r²SCAN with half a core hole predicts that an O atom (neighbours Ga at 1.86 Å (which has 4 O), Ga at 1.89 Å (4 O), Ga at 1.95 Å (3 O); 3.18 Å from the defect) at an O vacancy (charge 0; the missing O was bonded to 2 Ga and 1 Zn; nearest metals Zn at 1.6 Å, Ga at 1.7 Å, Ga at 2.4 Å, Ga at 3.1 Å and Ga at 3.2 Å) in a-GaZnO (Ga:Zn = 2:1) (1 eV broadening, energy scale calibrated to ZnO's measured peak) (remark: such values missed their lab check; a learned potential made the glass) has an O K-edge onset energy (σ = 0.25 Mb) of 532.73 eV, an E_centroid (O K-edge XAS, 528–548 eV) of 539.03 eV, an O K-edge XAS peak position (1st of 2 peaks) of 537.3 eV and an energy of the 2nd of 2 maxima in the oxygen K-edge X-ray absorption spectrum of 544.5 eV.

LAK with a full core hole on r²SCAN geometries gives an O atom (neighbours Ga at 1.85 Å (which has 4 O), Ga at 1.92 Å (5 O), Zn at 2.02 Å (4 O)) in amorphous Ga-Zn oxide (Ga:Zn = 5:1) (defect-free, quenched sample 8, 1 eV broadening, energy scale calibrated to ZnO's measured peak) (remark: such values missed their lab check; a learned potential made the glass) an O K-edge onset energy (σ = 0.25 Mb) of 532.59 eV, an E_centroid (O K-edge XAS, 528–548 eV) of 538.57 eV, an O K-edge XAS peak position (1st of 2 peaks) of 534.3 eV and an energy of the 2nd of 2 maxima in the oxygen K-edge X-ray absorption spectrum of 538.8 eV.

r²SCAN with half a core hole gives an O atom (neighbours Ga at 1.79 Å (which has 4 O), Ga at 1.88 Å (5 O), Ga at 1.92 Å (6 O)) in amorphous form of Ga2O3 (defect-free, quenched sample 5, 1 eV broadening, energy scale calibrated to ZnO's measured peak) (remark: such values missed their lab check; a learned potential made the glass) an O K-edge onset energy (σ = 0.25 Mb) of 533.29 eV, an E_centroid (O K-edge XAS, 528–548 eV) of 539.74 eV, an O K-edge XAS peak position (1st of 3 peaks) of 536.0 eV, an energy of the 2nd of 3 maxima in the oxygen K-edge X-ray absorption spectrum of 539.5 eV and an O K-edge XANES peak position (peak 3 of 3) of 542.2 eV.

r²SCAN with half a core hole predicts that an O atom (neighbours Ga at 1.86 Å (which has 4 O), In at 2.19 Å (5 O), In at 2.33 Å (5 O), In at 2.36 Å (5 O)) in InGaZnO4 (amorphous, low density, 5.24 g/cm³) (defect-free, quenched sample 5, 1 eV broadening, energy scale calibrated to ZnO's measured peak) (remark: such values missed their lab check; a learned potential made the glass) has an O K-edge onset energy (σ = 0.25 Mb) of 531.45 eV, an E_centroid (O K-edge XAS, 528–548 eV) of 538.69 eV, an O K-edge XAS peak position (1st of 2 peaks) of 533.3 eV and an energy of the 2nd of 2 maxima in the oxygen K-edge X-ray absorption spectrum of 539.2 eV.

LAK with a full core hole on r²SCAN geometries predicts that an O atom (neighbours Zn at 1.91 Å (which has 3 O), Zn at 2.07 Å (4 O), Zn at 2.14 Å (4 O), In at 2.14 Å (5 O); 2.35 Å from the defect) at an O vacancy (charge +2; the missing O was bonded to 1 In and 3 Zn; nearest metals Zn at 1.7 Å, Zn at 1.9 Å, Zn at 2.5 Å, In at 2.7 Å and Zn at 3.3 Å) in a-InZnO (In:Zn = 1:5) (1 eV broadening, energy scale calibrated to ZnO's measured peak) (remark: such values missed their lab check; a learned potential made the glass; includes a lasting rearrangement of the glass) has an O K-edge onset energy (σ = 0.25 Mb) of 531.74 eV, an E_centroid (O K-edge XAS, 528–548 eV) of 538.28 eV, an O K-edge XAS peak position (1st of 2 peaks) of 533.3 eV and an energy of the 2nd of 2 maxima in the oxygen K-edge X-ray absorption spectrum of 544.3 eV.

r²SCAN with a full core hole gives an O atom (neighbours Zn at 2.01 Å (which has 5 O), In at 2.15 Å (5 O), In at 2.22 Å (6 O), In at 2.24 Å (5 O)) in non-crystalline In–Ga–Zn oxide with [In]:[Ga]:[Zn] = 4:2:3 (defect-free, quenched sample 5, 1 eV broadening, energy scale calibrated to ZnO's measured peak) (remark: such values missed their lab check; a learned potential made the glass) an O K-edge onset energy (σ = 0.25 Mb) of 531.66 eV, an E_centroid (O K-edge XAS, 528–548 eV) of 538.40 eV, an O K-edge XAS peak position (1st of 3 peaks) of 533.2 eV, an energy of the 2nd of 3 maxima in the oxygen K-edge X-ray absorption spectrum of 539.4 eV and an O K-edge XANES peak position (peak 3 of 3) of 542.2 eV.

r²SCAN with a full core hole gives an O atom (neighbours Ga at 1.82 Å (which has 4 O), Zn at 1.90 Å (4 O), In at 2.21 Å (6 O), In at 2.63 Å (6 O)) in non-crystalline In–Ga–Zn oxide with [In]:[Ga]:[Zn] = 2:1:3 (defect-free, quenched sample 3, 1 eV broadening, energy scale calibrated to ZnO's measured peak) (remark: such values missed their lab check; a learned potential made the glass) an O K-edge onset energy (σ = 0.25 Mb) of 532.19 eV, an E_centroid (O K-edge XAS, 528–548 eV) of 538.59 eV, an O K-edge XAS peak position (1st of 3 peaks) of 533.9 eV, an energy of the 2nd of 3 maxima in the oxygen K-edge X-ray absorption spectrum of 538.2 eV and an O K-edge XANES peak position (peak 3 of 3) of 546.0 eV.